First-principles data

With r²SCAN+D3(BJ), we obtain for 1T-niobium diselenide (-2.4% uniaxial strain parallel to [1-100]) an electronic density of states near the Fermi level (within about 0.2 eV) of 0.552 states/eV per atom, a ⟨v_F⟩ of 4.857 10⁵ m/s, a total energy per atom referenced to zero strain of 4.875 meV/atom and a uniaxial stress (+ tensile, − compressive) of -3.123 GPa.
With DFT (PBEsol), we obtain for silver thiophosphate (Pmn21) an effective mass of electrons of 0.20 m_e.
With DFT (LDA), we obtain for GeSb4Se7 (P-3m1) (at 8 GPa) a cell volume per atom of 21.9 Å³ per atom.
With DFT (PBEsol), we obtain for α-copper gallium oxide (+1.5% uniaxial strain parallel to [11-20]) (remark: doubtful: two programs disagree under PBEsol) a m_h* (harmonic average over directions) of 1.053 m_e.